Computed values

r²SCAN+rVV10 gives TiScP (P4/nmm, No. 129) a ΔEf of -1.3 eV/atom.
LDA predicts that NbHfB2 (Amm2, No. 38) has a bulk modulus K of 248 GPa.